Calculated properties

[r²SCAN] SnSrO3 (No. 186): CBM effective mass = 0.38 m0
[GGA-PBEsol] Zn2CdS2Se (No. 156): CBM effective mass = 0.11 m0
[GGA-PBEsol] BiMn2CuSe4 (No. 8), uniaxial strain ε = -2% along [010] (remark: doubtful: the gap is so narrow that the bands may be inverted): CBM effective mass = 0.76 m0
[GGA-PBE] ZrAl2SrO6 (No. 123): CBM effective mass = 0.63 m0
[GGA-PBE] InAgI2, 2D sheet (remark: doubtful: the k-points may have missed a band edge, or a crossing of bands): CBM effective mass = 0.60 m0
[GGA-PBE] Hf2Si3C5 (No. 160), +1% isotropic strain within the (0001) plane: CBM effective mass = 0.73 m0
[GGA-PBEsol] ordered Sn0.5Si0.5O2 (No. 14), uniaxial [100] strain of +2%, laterally clamped: CBM effective mass = 0.27 m0
[GGA-PBEsol] ordered Sn1.5Ge1.5N4 (No. 174), uniaxial strain ε = +2% along [1-100] (remark: doubtful: the differences between the cells may be largely numerical noise or rounding): CBM effective mass = 0.16 m0